First-principles data

rev-vdW-DF2 run on CH3CH2C adsorbed on the Si-terminated Mo3Si(110) surface (remark: this method missed its lab check) finished: ΔE_f [CH4(g)/H2(g) reference] = 2.31 eV